Computed values

[r²SCANh] Ru4Si3Ge (R3), +1.2% uniaxial strain along [1-100]: computed smallest direct gap = 0.752 eV
[DFT-LDA] C₆H₄BrNO₂ (P1̄, No. 2), at 1.5 GPa: harmonic mean of the directional hole effective masses = 2.675 mₑ
[HSE06 hybrid DFT] HfAgScSe₄ (Imma, No. 74): computed smallest direct gap = 1.121 eV
[PBE0] Cd₂Pb₄Te₅Se (C2/m, No. 12), -3% (001) biaxial strain, out-of-plane dimension fixed: strain energy = 19.03 meV per atom, average in-plane stress (tensile positive) = -3.434 GPa
[GGA-PBEsol] CdPbS₂ (P4/mmm, No. 123): ΔH_f = -0.49 eV atom⁻¹
[r2SCAN meta-GGA] Sn₂InPd₈ (C2/m, No. 12), in the Au₈InSn₂ lattice: density of states within about 0.4 eV of the Fermi energy = 0.446 states/eV per atom, G_VRH = 15.87 GPa, Hill-averaged Young's modulus = 42.13 GPa, Voigt-Reuss-Hill Poisson ratio ν_VRH = 0.328, aggregate compressional wave velocity V_P = 2.554 km s⁻¹, polycrystalline shear wave velocity = 1.294 km s⁻¹
[r2SCAN meta-GGA] W₂VSe₄Te₂ (P3m1, No. 156): computed band gap E_g = 0.00 eV
[optB88-vdW] La3Cd2Sn4 (C2/m): cell volume per atom = 29.7 Å^3/atom
[r2SCAN meta-GGA] MnFe11Ir4 (Pm-3m), +1.6% biaxial strain in the (001) plane: D_calc = 11.46 g cm⁻³, mean distance to the closest neighbouring atom = 2.553 Å, shortest Ir–neighbor distance in the first coordination shell = 2.539 Å, longest center-to-vertex distance in the Ir coordination polyhedron = 2.582 Å, out-of-plane strain ε_⊥ for the (001) orientation = -1.884 %
[r2SCAN meta-GGA] SnFe₅ (C2/m, No. 12), in the ferromagnetic phase: ΔH_f = 0.03 eV atom⁻¹
[SCAN] RuWV₄ (P4/mmm, No. 123): density of states within about 0.2 eV of the Fermi energy = 0.559 states/eV per atom
[r2SCAN meta-GGA] SnAg₄ (C2/m, No. 12), (100) plane strained biaxially by +2.4%: cell volume per atom = 18.7 Å^3/atom
[HSE12] SrGe₂Te₃ (P3̄m1, No. 164): K_0 = 46 GPa
[r²SCAN+D3(BJ)] 1T-Lu₂CCl₂: computed smallest direct gap = 1.312 eV
[r²SCAN-L] TaNbGe (I4/mmm, No. 139): density of states within about 0.2 eV of the Fermi energy = 0.546 states/eV per atom
[PBEsol+DMFT] Al₆Ga₂Mn (P6̄2m, No. 189), uniaxial strain ∥ [0001]: -2%: largest lasting magnetic moment of any d shell in the paramagnetic regime = 0.336 Bohr magnetons, maximum equal-time d-shell moment = 1.839 Bohr magnetons, quasiparticle mass enhancement = 1.132